DFT results

CdBe4Te5 in I-4m2; HSEsol; high-frequency dielectric constant ε_∞ 7.01; lowest Γ-point optical vibrational wavenumber 42 cm⁻¹; wavenumber of the highest vibrational mode at the Brillouin zone center with TO–LO splitting 530 cm⁻¹
CdCu₂SiTe₂S₂ in Fmm2; DFT-HSE06; high-frequency dielectric constant ε_∞ 7.34; lowest Γ-point optical vibrational wavenumber 45 cm⁻¹; wavenumber of the highest vibrational mode at the Brillouin zone center with TO–LO splitting 486 cm⁻¹
Ti₃GeO₈ in Amm2; DFT-r2SCAN; high-frequency dielectric constant ε_∞ 6.07; lowest Γ-point optical vibrational wavenumber 106 cm⁻¹; wavenumber of the highest vibrational mode at the Brillouin zone center with TO–LO splitting 837 cm⁻¹; frequency of the softest polar mode 116 cm⁻¹; birefringence in the static limit 3.22
AsPO₅ in P2₁2₁2₁; DFT-r2SCAN; high-frequency dielectric constant ε_∞ 3.10
Ag₂KAsO₄ in I4̄2m; HSEsol; high-frequency dielectric constant ε_∞ 3.44; lowest Γ-point optical vibrational wavenumber -24 cm⁻¹; wavenumber of the highest vibrational mode at the Brillouin zone center with TO–LO splitting 851 cm⁻¹
ZrLa₂O₅ in Pnma; DFT-HSE06; high-frequency dielectric constant ε_∞ 3.98; lowest Γ-point optical vibrational wavenumber 51 cm⁻¹; wavenumber of the highest vibrational mode at the Brillouin zone center with TO–LO splitting 678 cm⁻¹
SrTeO₄ in Pbcn; DFT-HSE06; high-frequency dielectric constant ε_∞ 2.98; lowest Γ-point optical vibrational wavenumber 51 cm⁻¹; wavenumber of the highest vibrational mode at the Brillouin zone center with TO–LO splitting 810 cm⁻¹
Sr₂Na₃SbO₆ in C2/m; PBE0; high-frequency dielectric constant ε_∞ 2.96; lowest Γ-point optical vibrational wavenumber 89 cm⁻¹; wavenumber of the highest vibrational mode at the Brillouin zone center with TO–LO splitting 604 cm⁻¹
beta-VTeO₄ in P2₁/c; HSE06, on the structure from r²SCAN; high-frequency dielectric constant ε_∞ 4.25
Ag₂S₃ in C2/c; DFT-HSE06; high-frequency dielectric constant ε_∞ 4.75; lowest Γ-point optical vibrational wavenumber 15 cm⁻¹; wavenumber of the highest vibrational mode at the Brillouin zone center with TO–LO splitting 493 cm⁻¹